[r2SCAN meta-GGA] MgMoB4 (space group Cmcm): K0 = 236 GPa
[r2SCAN meta-GGA] MgTaCoZn (space group No. 216): K0 = 150 GPa
[r²SCAN+rVV10] ordered Cs2In1.5Al0.5SiP4 (space group No. 16): K0 = 33 GPa
[r²SCAN+D4] Pt2Cu (space group No. 164): K0 = 243 GPa